{"formula": "ThOHF", "sg": "R3̄m, rhombohedral", "xc": "SevenNet-0+D3(BJ) (machine-learned potential)", "remark": "without LO-TO splitting", "top zone-centre optical mode [cm^-1]": 1621}